| compound | symmetry | system | functional | remark | result |
|---|---|---|---|---|---|
| SrF2 | Fm-3m | fluorite phase, (001)[110] shear deformation with the remaining strain components free to relax | r2SCAN | - | true shear stress (at 21% shear strain) 5.79 GPa |
| GaP | F-43m | under (111)[1-10] shear, all other stress components relaxed | PBEsol | - | true shear stress (at 1.4% shear strain) 0.61 GPa; true shear stress (at 3.5% shear strain) 1.52 GPa; true shear stress (at 7% shear strain) 2.98 GPa; true shear stress (at 10.5% shear strain) 4.33 GPa; true shear stress (at 14% shear strain) 5.53 GPa; true shear stress (at 17.5% shear strain) 6.52 GPa |
| PtAl2 | Fm-3m | fluorite phase, (001)[110] shear deformation with the remaining strain components free to relax | RPBE | past the first instability in r2SCAN | true shear stress (at 31.5% shear strain) 9.13 GPa; true shear stress (at 35% shear strain) 10.4 GPa; true shear stress (at 35.9% shear strain) 10.6 GPa |
| BeTe | F-43m | under (111)[1-10] shear, all other stress components relaxed | PBEsol | - | true shear stress (at 42% shear strain) 6.84 GPa |
| Mo5Si3 | I4/mcm | W5Si3-type, (110)[001] shear, other stress components relaxed | PBEsol | - | true shear stress (at 1.4% shear strain) 1.59 GPa; true shear stress (at 3.5% shear strain) 3.93 GPa; true shear stress (at 7% shear strain) 7.65 GPa; true shear stress (at 10.5% shear strain) 11.0 GPa; true shear stress (at 14% shear strain) 13.8 GPa; true shear stress (at 17.5% shear strain) 15.9 GPa |